{"compound": "cobalt aluminide", "space_group": "Pm3̄m, no. 221", "system": "one O atom captured by the Al monovacancy", "method": "PBEsol on rescaled r2SCAN geometries", "remark": "not checked against measurements; run without spin, though r2SCAN would give the crystal moments; run without spin, though it lies lower with spin", "log10 of the vacancy concentration per host atom required to trap 50% of the O at 100 °C": -28.1, "log10 of the vacancy concentration per host atom required to trap 50% of the O at 400 °C": -16.0, "log10 of the vacancy concentration per host atom required to trap 50% of the O at 800 °C": -10.3}
{"compound": "P-doped 2H-WSe₂ (P63/mmc, 6.25% of Se sites substituted, 2.0×10²¹ cm⁻³)", "system": "layered bulk, neutral dopants in a periodic supercell, undoped r2SCAN+rVV10 lattice parameters, without SOC", "method": "HSE06 on r2SCAN+rVV10 geometries", "remark": "not checked against measurements", "EV(doped) − EV(undoped) with the host cores aligned [eV]": 0.478, "spectral weight PKm(k) of the valence band edge state [%]": 74, "fraction of the valence band edge state on phosphorus [%]": 15, "CBM shift upon doping, with host-core alignment [eV]": 0.083, "unfolded spectral weight of the conduction band minimum [%]": 96, "proportion of the CBM wavefunction residing on P [%]": 0.9}
{"compound": "OH⁻ + Zr(OH) fragmentation channel in DEA to gaseous Zr(OH)₂", "method": "ωB97M-V//ωB97X-D3(BJ)", "remark": "not checked against measurements; a ground state's spin is unsure", "thermochemical threshold at 0 K [eV]": 3.62}
{"compound": "pristine (001) facet of monoclinic-phase WO₃", "system": "ordered monolayer of the thiol C6H6S (R-SH → RS* + H*, R = phenyl, H* on a surface anion)", "method": "BEEF-vdW on rev-vdW-DF2 geometries", "remark": "this kind of calculation missed its lab check; at one density or more, protons moved, so the layer isn't quite the equation's product", "packing density with the lower energy per molecule (1.84 vs. 3.69) [molecules/nm²]": 1.84}